Relaxed structures from a DFT study of Si on O's site in HfZrO4 (P-1)

They can include metastable forms and reference structures, such as a clean host or a free molecule. Learned potentials proposed many of the starting structures, and made any amorphous part.

A periodic cell (Hf12O47SiZr12, charge +6), relaxed in r2SCAN with forces of up to 0.25 eV/Å left:
72
Lattice="-6.0065 5.1987 -5.2178 -6.0416 -5.2094 -5.2139 -3.3502 0.0228 10.493" pbc="T T T"
O -8.5 -0.909 -6.915
Zr -10.312 -0.01 -6.634
O -9.097 1.913 -6.382
Hf -7.082 2.953 -6.051
O -10.92 -1.402 -5.221
O -6.415 -3.968 -5.109
O -6.17 -1.362 -5.149
O -11.272 1.196 -5.082
O -6.207 1.29 -5.085
O -8.072 3.389 -4.329
Hf -5.026 -2.822 -4.153
Hf -9.849 2.391 -4.06
Zr -12.024 -0.267 -3.627
Zr -6.832 -0.058 -3.533
O -8.684 0.731 -3.545
O -10.46 -1.469 -2.668
O -5.291 -1.379 -2.644
O -5.308 3.798 -2.598
O -5.821 -3.909 -2.498
O -10.907 1.296 -2.443
O -5.774 1.308 -2.427
O -7.701 -1.071 -1.927
O -7.668 4.242 -1.726
O -12.675 -0.858 -1.644
O -2.344 -0.823 -1.637
Zr -9.371 0.098 -1.492
Zr -4.155 0.133 -1.404
Zr -14.385 0.202 -1.418
Hf -6.445 -2.456 -1.036
Hf -6.494 2.754 -1.006
O -8.179 1.63 -0.757
O -8.114 -3.602 -0.7
O -3.055 1.8 -0.626
O -9.971 -1.384 -0.067
O -4.873 -1.345 -0.031
O -10.52 1.157 0.159
O -5.435 1.16 0.203
O -7.219 -1.753 0.819
O -7.197 3.402 0.883
O -12.259 -1.863 0.955
Hf -8.865 -2.897 1.111
Hf -8.901 2.379 1.111
Hf -4.018 2.216 1.206
Zr -11.026 -0.433 1.517
Zr -6.092 -0.3 1.624
Zr -0.934 -0.231 1.648
O -7.673 -4.321 1.933
O -12.87 0.798 1.861
O -2.629 0.927 1.913
O -7.918 0.801 1.979
Si -12.009 2.017 2.524
O -9.53 -1.395 2.597
O -4.507 -1.43 2.581
O -10.027 -3.889 2.743
O -10.416 1.551 2.685
O -9.425 3.844 2.658
O -5.012 1.251 2.804
O -6.763 -0.924 3.696
Zr -8.412 0.149 3.849
Zr -3.364 0.164 3.803
Hf -10.729 -2.524 4.069
Hf -5.539 -2.545 4.199
Hf -5.556 2.735 4.207
O -7.298 1.737 4.524
O -7.369 -3.37 4.601
O -4.119 -1.373 5.245
O -4.436 1.216 5.394
O -8.978 4.002 5.35
Hf -7.943 2.363 6.453
O -6.275 -2.043 6.6
Zr -5.036 -0.19 6.879
O -6.825 0.783 7.139

A periodic cell (Hf12O47SiZr12, charge +5, atomic moments summing to 0.5 μB), relaxed in r2SCAN with forces of up to 0.30 eV/Å left:
72
Lattice="-6.0065 5.1987 -5.2178 -6.0416 -5.2094 -5.2139 -3.3502 0.0228 10.493" pbc="T T T"
O -8.499 -0.884 -6.922
Zr -10.324 -0.005 -6.626
O -9.111 1.902 -6.383
Hf -7.412 -2.498 -6.34
Hf -7.087 2.946 -6.05
O -10.933 -1.392 -5.226
O -6.399 -3.982 -5.093
O -11.278 1.196 -5.07
O -6.232 1.27 -5.093
O -8.076 3.385 -4.332
Hf -5.016 -2.84 -4.159
Hf -9.857 2.397 -4.051
Zr -12.025 -0.279 -3.622
Zr -6.912 -0.168 -3.605
O -8.699 0.765 -3.518
O -10.453 -1.443 -2.664
O -5.334 -1.42 -2.661
O -5.296 3.774 -2.596
O -5.822 -3.931 -2.476
O -5.812 1.271 -2.452
O -10.93 1.314 -2.436
O -7.671 -0.991 -1.823
O -2.369 -0.86 -1.655
O -7.653 4.239 -1.712
O -12.686 -0.865 -1.644
Zr -9.374 0.116 -1.481
Zr -4.199 0.128 -1.431
Zr -14.402 0.21 -1.416
Hf -6.457 -2.448 -1.026
Hf -6.478 2.723 -1.008
O -8.127 -3.578 -0.7
O -8.194 1.658 -0.746
O -3.088 1.747 -0.724
O -9.98 -1.383 -0.06
O -4.879 -1.342 -0.035
O -10.524 1.159 0.165
O -5.399 1.183 0.197
O -7.202 -1.764 0.861
O -7.199 3.403 0.887
O -12.277 -1.872 0.959
Hf -8.873 -2.884 1.136
Hf -8.899 2.382 1.117
Hf -3.892 2.276 1.175
Zr -11.045 -0.44 1.518
Zr -6.065 -0.267 1.613
Zr -0.924 -0.25 1.66
O -7.694 -4.334 1.929
O -12.874 0.805 1.86
O -2.619 0.88 1.901
O -7.903 0.805 1.961
Si -12.011 2.026 2.526
O -9.543 -1.383 2.595
O -4.487 -1.416 2.582
O -10.421 1.556 2.685
O -9.425 3.845 2.668
O -10.048 -3.874 2.78
O -4.969 1.278 2.797
O -6.73 -0.907 3.681
Zr -8.398 0.139 3.847
Zr -3.356 0.17 3.803
Hf -5.538 -2.53 4.204
Hf -5.552 2.735 4.2
O -7.303 1.737 4.517
O -7.351 -3.383 4.59
O -4.116 -1.36 5.253
O -9.338 -1.312 5.269
O -4.436 1.223 5.405
O -8.983 3.989 5.352
Hf -7.965 2.328 6.454
O -6.271 -2.046 6.586
Zr -5.034 -0.175 6.896
O -6.85 0.744 7.101

A periodic cell (Hf12O47SiZr12, charge -4), relaxed in r2SCAN with forces of up to 0.28 eV/Å left:
72
Lattice="-6.0065 5.1987 -5.2178 -6.0416 -5.2094 -5.2139 -3.3502 0.0228 10.493" pbc="T T T"
O -8.593 -0.968 -7.138
Zr -10.164 0.386 -6.968
Hf -7.424 -2.439 -6.356
Hf -7.358 2.716 -6.329
O -8.912 1.535 -5.748
O -10.957 -1.27 -5.262
O -6.522 -3.958 -5.191
O -11.391 1.327 -5.087
O -6.175 1.264 -5.009
O -8.186 -1.688 -4.412
O -8.07 3.455 -4.412
Hf -4.969 -2.767 -4.21
Hf -9.854 -2.803 -4.095
Hf -9.81 2.392 -4.078
Zr -12.019 -0.187 -3.674
Zr -6.978 -0.18 -3.705
O -8.626 0.955 -3.267
O -10.464 -1.323 -2.678
O -5.435 -1.27 -2.742
O -5.312 3.842 -2.684
O -5.983 -3.792 -2.513
O -10.976 1.407 -2.402
O -5.849 1.389 -2.437
O -7.691 -0.905 -1.779
O -7.631 4.307 -1.758
O -12.739 -0.83 -1.706
O -2.492 -0.803 -1.684
Zr -9.354 0.241 -1.456
Zr -4.262 0.247 -1.495
Zr -14.567 0.178 -1.435
Hf -6.504 -2.397 -1.078
Hf -6.433 2.86 -1.018
O -8.193 -3.527 -0.771
O -3.119 1.784 -0.768
O -8.107 1.717 -0.698
O -4.897 -1.319 -0.159
O -9.979 -1.371 -0.102
O -5.356 1.259 0.144
O -10.343 1.142 0.151
O -7.251 -1.754 0.783
O -12.337 -1.727 0.819
O -7.205 3.475 0.899
Hf -8.949 -2.913 1.111
Hf -8.901 2.35 1.212
Zr -5.987 -0.293 1.498
Zr -0.858 -0.221 1.514
Zr -11.014 -0.355 1.597
O -7.77 -4.359 1.831
O -2.606 0.931 1.832
O -7.629 0.857 1.862
Si -12.115 1.957 1.931
O -4.275 -1.231 2.372
O -9.472 -1.448 2.563
O -9.469 3.857 2.575
O -10.135 -3.883 2.723
O -4.931 1.386 2.754
O -9.738 1.248 2.924
O -6.611 -1.027 3.3
Zr -3.39 0.169 3.713
Zr -8.242 0.099 3.858
Hf -5.547 2.83 4.174
O -7.565 -3.343 4.355
Hf -5.748 -2.516 4.535
O -7.217 1.724 4.506
O -9.351 -1.237 5.105
O -4.045 -1.348 5.154
O -9.116 3.875 5.159
O -4.479 1.212 5.356
O -6.83 -1.06 5.688
Hf -8.025 2.422 6.402
Zr -5.234 -0.34 6.815
O -6.828 1.019 7.2

A periodic cell (Hf12O47SiZr12, charge -3, atomic moments summing to 0.7 μB), relaxed in r2SCAN with forces of up to 0.31 eV/Å left:
72
Lattice="-6.0065 5.1987 -5.2178 -6.0416 -5.2094 -5.2139 -3.3502 0.0228 10.493" pbc="T T T"
O -8.583 -0.97 -7.12
Zr -10.169 0.358 -6.888
Hf -7.422 -2.443 -6.349
Hf -7.36 2.707 -6.334
O -8.896 1.506 -5.727
O -10.943 -1.265 -5.278
O -6.462 -3.968 -5.158
O -11.383 1.317 -5.103
O -6.173 1.283 -5.01
O -8.175 -1.696 -4.401
O -8.088 3.456 -4.418
Hf -4.98 -2.714 -4.197
Hf -9.853 -2.802 -4.089
Hf -9.824 2.392 -4.074
Zr -12.023 -0.194 -3.676
Zr -6.989 -0.157 -3.709
O -8.631 0.966 -3.257
O -10.466 -1.32 -2.681
O -5.442 -1.258 -2.744
O -5.317 3.875 -2.711
O -5.934 -3.812 -2.542
O -10.987 1.407 -2.408
O -5.841 1.403 -2.439
O -7.687 -0.901 -1.781
O -7.644 4.302 -1.765
O -12.754 -0.844 -1.729
O -2.488 -0.797 -1.683
Zr -14.576 0.169 -1.474
Zr -9.353 0.237 -1.454
Zr -4.257 0.252 -1.493
Hf -6.508 -2.4 -1.088
Hf -6.436 2.859 -1.025
O -8.19 -3.534 -0.781
O -3.099 1.772 -0.753
O -8.104 1.717 -0.698
O -4.899 -1.321 -0.166
O -9.976 -1.375 -0.099
O -10.339 1.136 0.148
O -5.351 1.264 0.143
O -7.242 -1.762 0.77
O -12.35 -1.677 0.818
O -7.198 3.472 0.888
Hf -8.945 -2.908 1.105
Hf -8.889 2.34 1.205
Zr -5.986 -0.294 1.492
Zr -0.916 -0.239 1.514
Zr -10.994 -0.353 1.604
O -7.769 -4.36 1.824
O -2.614 0.922 1.836
O -7.623 0.856 1.867
Si -12.135 1.961 1.953
O -4.284 -1.236 2.381
O -9.469 -1.454 2.566
O -9.487 3.847 2.56
O -10.127 -3.889 2.732
O -4.931 1.386 2.76
O -9.741 1.237 2.92
O -6.625 -1.052 3.285
Zr -3.406 0.167 3.725
Zr -8.23 0.105 3.862
Hf -5.546 2.838 4.173
O -7.548 -3.388 4.396
Hf -5.745 -2.521 4.502
O -7.212 1.734 4.514
O -9.349 -1.227 5.104
O -4.069 -1.361 5.162
O -9.118 3.911 5.158
O -4.48 1.213 5.365
O -6.84 -1.05 5.669
Hf -8.024 2.434 6.4
Zr -5.251 -0.337 6.809
O -6.822 1.033 7.201

A periodic cell (Hf12O47SiZr12, charge -2), relaxed in r2SCAN with forces of up to 0.21 eV/Å left:
72
Lattice="-6.0065 5.1987 -5.2178 -6.0416 -5.2094 -5.2139 -3.3502 0.0228 10.493" pbc="T T T"
O -8.584 -0.962 -7.112
Zr -10.185 0.332 -6.794
Hf -7.429 -2.44 -6.347
Hf -7.367 2.696 -6.342
O -8.884 1.463 -5.709
O -10.934 -1.256 -5.289
O -6.431 -3.961 -5.137
O -11.37 1.306 -5.111
O -6.169 1.3 -5.01
O -8.172 -1.694 -4.398
O -8.105 3.455 -4.432
Hf -5.002 -2.663 -4.203
Hf -9.85 -2.805 -4.081
Hf -9.83 2.395 -4.068
Zr -12.029 -0.202 -3.666
Zr -6.999 -0.137 -3.716
O -8.631 0.982 -3.245
O -10.466 -1.32 -2.68
O -5.446 -1.244 -2.75
O -5.297 3.922 -2.729
O -5.863 -3.836 -2.563
O -10.994 1.404 -2.41
O -5.833 1.425 -2.445
O -7.684 -0.899 -1.785
O -7.647 4.294 -1.778
O -12.769 -0.864 -1.745
O -2.493 -0.794 -1.693
Zr -14.586 0.163 -1.488
Zr -9.35 0.232 -1.452
Zr -4.256 0.259 -1.491
Hf -6.513 -2.396 -1.099
Hf -6.442 2.855 -1.029
O -8.176 -3.547 -0.786
O -8.101 1.715 -0.696
O -3.092 1.767 -0.743
O -4.898 -1.325 -0.171
O -9.97 -1.382 -0.095
O -5.349 1.271 0.145
O -10.33 1.128 0.15
O -7.237 -1.765 0.753
O -12.35 -1.627 0.824
O -7.196 3.475 0.877
Hf -8.937 -2.912 1.103
Hf -8.876 2.33 1.204
Zr -5.986 -0.293 1.483
Zr -0.945 -0.245 1.505
Zr -10.964 -0.346 1.601
O -7.764 -4.358 1.831
O -2.616 0.919 1.844
O -7.613 0.861 1.878
Si -12.163 1.944 1.976
O -4.298 -1.247 2.399
O -9.517 3.83 2.547
O -9.481 -1.466 2.559
O -10.122 -3.894 2.743
O -4.927 1.382 2.769
O -9.745 1.217 2.919
O -6.653 -1.084 3.258
Zr -3.41 0.164 3.735
Zr -8.215 0.112 3.871
Hf -5.543 2.843 4.173
O -7.523 -3.433 4.442
Hf -5.741 -2.518 4.447
O -7.204 1.743 4.528
O -9.356 -1.211 5.091
O -4.101 -1.378 5.174
O -9.126 3.927 5.155
O -4.477 1.21 5.375
O -6.849 -1.033 5.642
Hf -8.02 2.452 6.399
Zr -5.269 -0.328 6.8
O -6.813 1.05 7.2

A periodic cell (Hf12O47SiZr12, charge -1, atomic moments summing to 0.7 μB), relaxed in r2SCAN with forces of up to 0.59 eV/Å left:
72
Lattice="-6.0065 5.1987 -5.2178 -6.0416 -5.2094 -5.2139 -3.3502 0.0228 10.493" pbc="T T T"
O -8.421 -0.767 -6.971
Zr -10.23 0.169 -6.735
Hf -7.379 -2.411 -6.338
Hf -7.372 2.826 -6.301
O -9.103 1.763 -6.06
O -10.915 -1.278 -5.291
O -6.447 -3.853 -5.144
O -11.402 1.288 -5.061
O -6.279 1.257 -5.099
O -8.127 -1.743 -4.396
O -8.102 3.466 -4.395
Hf -9.822 -2.821 -4.106
Hf -9.818 2.41 -4.124
Zr -12.026 -0.217 -3.662
Zr -6.964 -0.213 -3.682
O -8.684 0.878 -3.408
O -10.443 -1.354 -2.676
O -5.369 -1.339 -2.694
O -5.353 3.699 -2.636
O -5.857 1.296 -2.467
O -5.861 -3.796 -2.449
O -10.981 1.353 -2.434
O -12.751 -0.902 -1.751
O -2.513 -0.853 -1.782
O -7.598 4.352 -1.758
O -7.663 -0.873 -1.748
Zr -9.377 0.236 -1.474
Zr -4.25 0.211 -1.504
Zr -14.45 0.241 -1.385
Hf -6.448 2.802 -1.052
Hf -6.475 -2.387 -1.035
O -3.113 1.805 -0.863
O -8.194 -3.459 -0.759
O -8.169 1.759 -0.789
O -4.902 -1.265 -0.086
O -10.001 -1.272 -0.049
O -10.432 1.333 0.147
O -5.372 1.275 0.148
O -7.178 3.459 0.845
O -7.201 -1.756 0.892
O -12.323 -1.865 0.957
Si -13.226 0.181 1.074
Hf -8.9 2.446 1.122
Hf -8.918 -2.87 1.162
Zr -0.785 -0.195 1.528
Zr -10.901 -0.168 1.591
Zr -6.027 -0.204 1.562
O -7.778 -4.384 1.827
O -7.787 0.857 1.813
O -2.61 0.879 1.799
O -4.445 -1.363 2.525
O -9.568 3.859 2.546
O -9.462 -1.431 2.606
O -10.128 -3.865 2.745
O -10.028 1.385 2.782
O -4.922 1.381 2.754
O -6.656 -0.729 3.535
Zr -3.324 0.226 3.715
Zr -8.448 0.241 3.776
O -7.487 -3.149 4.224
Hf -5.623 -2.381 4.184
Hf -5.552 2.815 4.207
O -7.305 1.785 4.451
O -9.184 3.863 5.147
O -4.01 -1.254 5.152
O -9.185 -1.21 5.177
O -4.466 1.278 5.363
O -6.334 -1.805 6.119
Hf -8.187 -2.687 6.302
Hf -8.063 2.341 6.377
Zr -5.13 -0.214 6.781
O -6.929 0.794 7.022

A periodic cell (Hf12O47SiZr12, charge +1, atomic moments summing to 0.6 μB), relaxed in r2SCAN with forces of up to 0.49 eV/Å left:
72
Lattice="-6.0065 5.1987 -5.2178 -6.0416 -5.2094 -5.2139 -3.3502 0.0228 10.493" pbc="T T T"
O -8.432 -0.775 -7.002
Zr -10.227 0.176 -6.659
Hf -7.385 -2.411 -6.325
Hf -7.387 2.828 -6.314
O -9.104 1.757 -6.064
O -10.911 -1.272 -5.298
O -6.43 -3.874 -5.14
O -6.284 1.225 -5.102
O -11.395 1.279 -5.061
O -8.139 -1.735 -4.413
O -8.11 3.458 -4.394
Hf -9.838 -2.816 -4.113
Hf -4.783 2.276 -4.116
Hf -9.828 2.412 -4.105
Zr -6.975 -0.236 -3.678
Zr -12.035 -0.198 -3.634
O -8.685 0.876 -3.401
O -10.456 -1.352 -2.667
O -5.367 -1.338 -2.712
O -5.256 3.83 -2.736
O -5.722 -3.828 -2.503
O -5.857 1.357 -2.479
O -10.968 1.364 -2.424
O -2.507 -0.831 -1.772
O -7.572 4.359 -1.783
O -12.759 -0.873 -1.709
O -7.656 -0.88 -1.747
Zr -9.359 0.244 -1.468
Zr -4.25 0.219 -1.499
Zr -14.511 0.232 -1.415
Hf -6.455 -2.39 -1.052
Hf -6.449 2.824 -1.055
O -3.111 1.806 -0.854
O -8.172 -3.473 -0.767
O -8.158 1.777 -0.781
O -4.898 -1.272 -0.095
O -10.027 -1.271 -0.025
O -5.374 1.279 0.143
O -10.426 1.331 0.171
O -7.164 3.474 0.849
O -7.195 -1.75 0.863
O -12.464 -1.648 0.945
Si -13.191 -0.068 0.952
Hf -8.905 -2.855 1.143
Hf -8.878 2.463 1.129
Zr -0.875 -0.203 1.5
Zr -6.027 -0.209 1.551
Zr -10.817 -0.138 1.65
O -7.784 0.86 1.836
O -2.618 0.885 1.799
O -7.776 -4.356 1.852
O -4.433 -1.347 2.525
O -9.568 3.874 2.545
O -9.445 -1.415 2.62
O -10.13 -3.844 2.741
O -10.008 1.395 2.802
O -4.921 1.385 2.754
O -6.655 -0.763 3.544
Zr -3.33 0.231 3.722
Zr -8.402 0.242 3.805
Hf -5.583 -2.38 4.197
Hf -5.523 2.82 4.164
O -7.406 -3.239 4.342
O -7.267 1.786 4.496
O -9.204 3.847 5.147
O -9.146 -1.255 5.204
O -4.002 -1.235 5.158
O -4.484 1.317 5.365
O -6.305 -1.852 6.174
Hf -8.157 -2.713 6.292
Zr -5.137 -0.201 6.782
O -6.91 0.843 7.029

A periodic cell (Hf12O47SiZr12, charge +3, atomic moments summing to 0.6 μB), relaxed in r2SCAN with forces of up to 0.26 eV/Å left:
72
Lattice="-6.0065 5.1987 -5.2178 -6.0416 -5.2094 -5.2139 -3.3502 0.0228 10.493" pbc="T T T"
O -8.483 -0.81 -7.048
Zr -10.227 0.218 -6.552
Hf -7.401 -2.412 -6.311
Hf -7.355 2.839 -6.303
O -9.056 1.756 -6.037
O -10.963 -1.289 -5.324
O -6.392 -3.889 -5.128
O -6.272 1.239 -5.111
O -11.378 1.288 -5.044
O -8.168 -1.709 -4.431
O -8.078 3.463 -4.407
Hf -9.871 -2.805 -4.123
Hf -9.83 2.422 -4.085
Zr -6.996 -0.231 -3.679
Zr -12.065 -0.199 -3.636
O -8.678 0.898 -3.384
O -5.038 4.051 -2.957
O -10.476 -1.348 -2.687
O -5.378 -1.302 -2.722
O -5.618 -3.827 -2.512
O -5.829 1.472 -2.482
O -10.975 1.368 -2.438
O -7.661 -0.871 -1.756
O -2.497 -0.834 -1.758
O -7.499 4.35 -1.796
O -12.763 -0.829 -1.699
Zr -9.395 0.217 -1.48
Zr -4.247 0.216 -1.495
Hf -6.45 -2.372 -1.061
Hf -6.542 2.758 -0.963
O -8.153 -3.488 -0.788
O -3.099 1.783 -0.828
O -8.228 1.754 -0.743
O -4.886 -1.275 -0.093
O -10.035 -1.301 -0.037
O -5.392 1.268 0.145
O -10.518 1.266 0.178
O -7.196 -1.754 0.841
O -12.437 -1.586 0.847
O -7.202 3.436 0.904
Hf -8.908 -2.844 1.099
Si -13.489 -0.299 1.14
Hf -8.937 2.424 1.161
Zr -1.004 -0.173 1.501
Zr -10.85 -0.198 1.645
Zr -6.034 -0.22 1.555
O -7.798 -4.361 1.818
O -7.799 0.843 1.838
O -2.646 0.906 1.816
O -4.413 -1.339 2.537
O -9.478 -1.385 2.586
O -9.569 3.863 2.568
O -10.122 -3.827 2.735
O -4.925 1.374 2.75
O -10.055 1.37 2.791
O -6.675 -0.801 3.532
Zr -8.516 -4.922 3.732
Zr -3.35 0.226 3.75
Zr -8.408 0.221 3.779
Hf -5.532 2.821 4.123
Hf -5.578 -2.391 4.19
O -7.389 -3.298 4.365
O -7.258 1.764 4.489
O -9.16 -1.262 5.188
O -4 -1.264 5.169
O -9.082 3.923 5.172
O -4.482 1.299 5.347
O -6.294 -1.868 6.181
Hf -8.134 -2.685 6.28
Hf -8.102 2.228 6.34
Zr -5.125 -0.214 6.786
O -6.887 0.835 7.034

A periodic cell (Hf24O95SiZr24, charge +6), relaxed in r2SCAN with forces of up to 0.13 eV/Å left:
144
Lattice="4.2063 -10.4216 -5.2528 -4.2767 -10.3946 5.2606 -6.9153 -0.0147 -10.4522" pbc="T T T"
Zr -3.65 -10.644 -14.191
O -2.484 -9.084 -13.04
O -4.331 -11.303 -12.28
O -4.306 -6.079 -12.272
Zr -1 -10.366 -11.987
Hf -3.211 -12.817 -11.562
Hf -3.139 -7.602 -11.586
O -4.886 -13.866 -11.259
O -4.827 -8.69 -11.28
O -6.752 -16.889 -10.552
O -6.709 -11.697 -10.57
O -1.579 -11.743 -10.568
O -6.667 -6.471 -10.568
O -6.659 -1.275 -10.556
O -1.937 -9.164 -10.413
O -3.858 -6.952 -9.68
O -3.874 -12.188 -9.632
Hf -5.93 -18.397 -9.461
Hf -0.668 -13.297 -9.35
Hf -5.625 -13.229 -9.37
Hf -5.596 -8.001 -9.404
Hf -0.498 -7.966 -9.389
Hf -5.603 -2.826 -9.387
O -3.863 -17.646 -9.163
Zr -7.813 -10.631 -8.951
Zr -2.724 -10.613 -8.953
Zr -2.704 -5.43 -8.979
Zr -7.902 -15.798 -8.921
Zr -2.686 -15.787 -8.857
O 0.658 -9.641 -8.932
Zr -7.791 -5.389 -8.904
O -4.465 -14.839 -8.708
O -4.425 -9.524 -8.675
O -4.398 -4.289 -8.614
O -6.299 -16.976 -7.955
O -6.242 -11.76 -7.967
O -1.119 -11.788 -7.992
O -1.106 -6.561 -7.993
O -6.199 -6.537 -7.928
O -6.207 -1.342 -7.944
O -1.654 -14.268 -7.753
O -6.734 -9.025 -7.757
O -1.563 -9.037 -7.778
O -6.742 -14.262 -7.743
O -6.709 -3.83 -7.707
O 1.637 -11.384 -7.264
O -8.51 -11.254 -6.979
O -3.386 -11.228 -7.02
O -3.398 -6.029 -7.018
O -3.328 -16.415 -6.928
O -8.507 -6.076 -6.901
Zr -5.136 -10.189 -6.774
Zr -0.049 -10.213 -6.814
Zr -5.125 -4.975 -6.752
Zr -5.176 -15.406 -6.744
O -4.044 -18.859 -6.46
Hf -7.343 -7.658 -6.367
Hf -7.383 -12.839 -6.345
Hf -2.254 -12.765 -6.3
Hf -2.224 -7.571 -6.338
Hf -2.023 -17.786 -6.111
O -3.967 -13.859 -6.069
O 1.135 -8.681 -6.15
O -9.107 -13.87 -6.007
O -3.971 -8.616 -6.044
O -9.113 -8.598 -5.945
O -3.903 -3.333 -5.902
O -5.785 -11.744 -5.373
O -0.684 -11.628 -5.361
O -0.67 -6.451 -5.366
O -5.806 -16.912 -5.342
O -5.94 -6.497 -5.274
O -0.567 -16.748 -5.238
O -1.169 -3.876 -5.157
O -6.288 -14.357 -5.14
O -1.152 -14.26 -5.128
O -6.293 -9.192 -5.141
O -1.193 -9.097 -5.137
O -6.268 -3.954 -5.093
O 2.095 -12.083 -4.505
O 2.142 -6.964 -4.466
O -2.975 -17.372 -4.377
O -8.119 -12.178 -4.399
O -3.009 -12.107 -4.423
O -3.01 -6.863 -4.448
Hf -4.673 -13.255 -4.189
Hf 0.4 -8.006 -4.171
Hf -4.683 -7.933 -4.204
Hf 0.414 -13.184 -4.145
Zr -6.846 -10.81 -3.811
Zr -1.823 -10.577 -3.723
Zr -1.773 -5.378 -3.719
Zr -1.771 -15.731 -3.646
O 1.563 -9.516 -3.461
O -3.544 -14.742 -3.442
O 1.592 -14.71 -3.414
O -8.648 -9.573 -3.45
O -3.705 -9.5 -3.353
O -3.455 -4.123 -3.386
Si -7.788 -8.363 -2.775
O -0.207 -6.536 -2.758
O -0.232 -16.956 -2.684
O -5.329 -11.744 -2.732
O -0.289 -11.73 -2.743
O -5.23 -6.498 -2.651
O -6.208 -8.802 -2.617
O -0.744 -19.428 -2.532
O -5.848 -14.241 -2.546
O -0.727 -14.233 -2.499
O -0.747 -9.026 -2.521
O -0.693 -3.802 -2.517
O -2.543 -16.414 -1.768
O -2.485 -6.019 -1.8
O -7.642 -11.245 -1.723
O -2.55 -11.228 -1.74
Zr -4.272 -15.363 -1.503
Zr 0.871 -15.379 -1.521
Zr -4.184 -10.185 -1.469
Zr 0.849 -10.164 -1.536
Zr 0.879 -4.97 -1.527
Zr -4.151 -4.879 -1.501
Hf -6.453 -12.866 -1.205
Hf -1.448 -17.962 -1.112
Hf -1.359 -12.791 -1.069
Hf -1.317 -7.555 -1.103
Hf -1.306 -2.349 -1.111
O -3.142 -13.787 -0.815
O -3.052 -8.61 -0.788
O -3.005 -3.414 -0.757
O -5.243 -11.645 -0.001
O -0.382 -19.549 0.053
O -0.294 -14.315 0.102
O -0.249 -9.111 0.087
O -5.334 -9.014 0.077
O -0.244 -3.899 0.116
O -2.15 -12.095 0.812
O -2.028 -6.912 0.846
Hf -3.848 -13.185 1.118
Hf -3.701 -7.946 1.144
Zr -5.945 -10.399 1.62
O -2.694 -14.698 1.792
O -2.624 -9.499 1.839
O -4.428 -11.688 2.536
Zr -3.312 -10.189 3.736
